{"formula": "cubic TiCoPtAl", "sg": "F-43m, cubic", "xc": "r²SCAN", "ħω_p [eV]": 1.71, "Fermi velocity v_F (rms) [×10⁵ m/s]": 2.90, "figure of merit ρ_0λ [×10⁻¹⁶ Ω m²]": 49.9, "charge-current spin polarization P_j [%]": 100}
{"formula": "cubic ScCoPdAl", "sg": "F-43m, cubic", "xc": "r²SCAN", "absorption cross section per unit volume of a small sphere in water from 400 to 700 nm [μm²/μm³]": 20, "absorption cross section per unit volume of a small sphere in water from 700 to 1350 nm [μm²/μm³]": 5.6}
{"formula": "trigonal CsDy(SeO4)2", "sg": "P-3, trigonal", "xc": "r²SCAN", "ab-plane hole mass [m_e]": 7.9, "c-axis hole mass m_h,c [m_e]": 17}
{"formula": "hexagonal TbCo6Ge6", "sg": "P6/mmm, hexagonal", "xc": "r²SCAN", "occupation n_4p per Ge atom": 2.9, "occupied Ge 4p band center relative to the Fermi level [eV]": -4.14}
{"formula": "cubic Cu3PSe4", "sg": "P-43m, cubic", "xc": "r²SCAN", "formation energy [eV atom⁻¹]": -0.17}
{"formula": "tetragonal Cu2TeBr", "sg": "P4mm, tetragonal", "xc": "r²SCAN+rVV10", "V/N [Å³ per atom]": 22.9}
{"formula": "orthorhombic Sc2Ir3Si5", "sg": "Ibam, orthorhombic", "case": "193Ir Mössbauer effect", "xc": "r²SCAN", "site-averaged isomer shift δ_IS (rel. to Ir metal) [mm/s]": 0.78}
{"formula": "Cu12GaSi3", "sg": "P4/mmm", "xc": "r²SCAN", "formation energy [eV atom⁻¹]": -0.06}
{"formula": "Mg8RhGa2", "sg": "C2/m", "xc": "r²SCAN", "worst-axis resistivity scaling figure of merit ρ_0 × λ [×10⁻¹⁶ Ω m²]": 18.3}
{"formula": "tetragonal Ca2RuPtN", "sg": "P4/mmm, tetragonal", "xc": "r²SCAN", "N(E_F) [per eV per atom]": 0.39}
{"formula": "tetragonal NdAg2Ge2", "sg": "I4/mmm, tetragonal", "xc": "r²SCAN", "ε″ (interband, 3 eV)": 12, "ε″ (interband, 5 eV)": 9.4}
{"formula": "tetragonal LaAl11", "sg": "I4_1/amd, tetragonal", "xc": "r²SCAN", "formation energy [eV atom⁻¹]": -0.12}